{"compound": "BaPtCu", "space_group": "P-6m2", "system": "La substituting for Ba, 1 in 8", "method": "DFT (PBEsol)", "DOS within ~0.4 eV of EF [states/eV per atom]": 0.434}
{"compound": "LiSO3F", "space_group": "C2/m", "system": "sheet, 1 layer", "method": "HSE06 hybrid DFT", "computed smallest direct gap [eV]": 8.057}
{"compound": "Al6Sb5As", "space_group": "P-62m", "method": "r2SCAN meta-GGA", "volume [Å^3/atom]": 22.5}
{"compound": "Ti3ZrLu4O14", "space_group": "R-3m", "method": "DFT (PBEsol)", "volume [Å^3/atom]": 11.6}